We ran r2SCAN on RuPt2AuAl2 in P-4m2 (remark: doubtful) and found that its resistivity ρ at 300 K is 29.5 μΩ·cm.
We ran r2SCAN on WTaNb2C2 in P3m1 and found that its resistivity ρ at 300 K is 20.0 μΩ·cm.
We ran r2SCAN on W<sub>3</sub>Ti in Fm-3m and found that its resistivity ρ at 300 K is 7.6 μΩ·cm.
We ran r2SCAN on Nb2WMo in C2/m and found that its resistivity ρ at 300 K is 5.4 μΩ·cm.
When In<sub>2</sub>GaTe<sub>2</sub>Se in P-3m1 is calculated with r2SCAN, the resistivity ρ at 300 K is 38.7 μΩ·cm.
When ZrRh<sub>2</sub> in P6<sub>3</sub>/mmc (at the lattice parameters of NbRh<sub>2</sub>) is calculated with r2SCAN, the resistivity ρ at 300 K is 22.0 μΩ·cm.
We ran r2SCAN on LaScAl<sub>2</sub> in Fm-3m (at the lattice parameters of LaScZn<sub>2</sub>) and found that its resistivity ρ at 300 K is 31.4 μΩ·cm.
We ran r2SCAN on Cu3Zn in P4/mmm and found that its resistivity ρ at 300 K is 3.0 μΩ·cm.
We ran r2SCAN on HfNbInC in P-3m1 and found that its resistivity ρ at 300 K is 36.0 μΩ·cm.
We ran r2SCAN on Ta<sub>2</sub>Co in I4/mcm and found that its resistivity ρ at 300 K is 48.5 μΩ·cm.
When Pd<sub>3</sub>In in Pm-3m is calculated with r2SCAN, the resistivity ρ at 300 K is 10.3 μΩ·cm.
When Cu<sub>2</sub>Ag in Fd-3m (at the lattice parameters of Cu<sub>2</sub>In) is calculated with r2SCAN, the resistivity ρ at 300 K is 6.6 μΩ·cm.
When NbHf<sub>3</sub>C<sub>4</sub> in Pmmm is calculated with r2SCAN, the resistivity ρ at 300 K is 19.3 μΩ·cm.
When SrAgSi<sub>3</sub> in I4mm (at the lattice parameters of SrAgGe<sub>3</sub>) is calculated with PBEsol, the resistivity ρ at 300 K is 30.1 μΩ·cm.
We ran r2SCAN on hexagonal HfB<sub>2</sub> and found that its resistivity ρ at 300 K is 5.0 μΩ·cm. In experiments on it, the resistivity is 9 μΩ cm (hexagonal).
When Nb3W2Al in P4/mmm (on the lattice of V3W2Al) is calculated with r2SCAN, the resistivity ρ at 300 K is 18.0 μΩ·cm.
We ran r2SCAN on Ni3Ga2Al in P-3m1 and found that its resistivity ρ at 300 K is 8.6 μΩ·cm.
We ran PBEsol on MgScCu in Cmcm (at the lattice parameters of MgScPt) and found that its resistivity ρ at 300 K is 26.0 μΩ·cm.
We ran PBEsol on Hf2Zr3Rh in R-3m (on the lattice of Hf2Ti3Rh) and found that its resistivity ρ at 300 K is 58.1 μΩ·cm.
We ran r2SCAN on Pt2 Rh1 Sc1 in P4/mmm, no. 123 and found that its resistivity ρ at 300 K is 12.4 μΩ·cm.
We ran r2SCAN on Y2Ir2Li in Immm and found that its resistivity ρ at 300 K is 17.9 μΩ·cm.
When Zr<sub>2</sub>Al<sub>3</sub> in Fdd2 is calculated with r2SCAN, the resistivity ρ at 300 K is 35.5 μΩ·cm.
We ran r2SCAN on Ta<sub>3</sub>NbC<sub>2</sub>N<sub>2</sub> in Pmm2 and found that its resistivity ρ at 300 K is 71.1 μΩ·cm.
When Ti2Pd3 in C2/m is calculated with r2SCAN, the resistivity ρ at 300 K is 72.9 μΩ·cm.
When SrMgZn<sub>2</sub>Ga<sub>2</sub> in P-3m1 is calculated with PBEsol, the resistivity ρ at 300 K is 19.2 μΩ·cm.
When rock-salt ZrN ((110) biaxial strain, ε = +1.6%) is calculated with PBEsol, the resistivity ρ at 300 K is 12.5 μΩ·cm. When unstrained ZrN (fcc, Fm-3m) is measured, the resistivity is 21 μΩ cm.
We ran r2SCAN on AlLaCu in P4/nmm and found that its resistivity ρ at 300 K is 48.0 μΩ·cm.
When D019 YMg<sub>3</sub> is calculated with r2SCAN, the resistivity ρ at 300 K is 31.2 μΩ·cm.
We ran r2SCAN on Ta<sub>2</sub>AuZn in Cmm2 and found that its resistivity ρ at 300 K is 26.6 μΩ·cm.
We ran PBEsol on ZrPdIn2 in P4/mmm and found that its resistivity ρ at 300 K is 14.4 μΩ·cm.
We ran PBEsol on Co2HfSi2 in I4/mmm and found that its resistivity ρ at 300 K is 12.5 μΩ·cm.
When WMoRu3Rh3 in Amm2 is calculated with PBEsol, the resistivity ρ at 300 K is 13.5 μΩ·cm.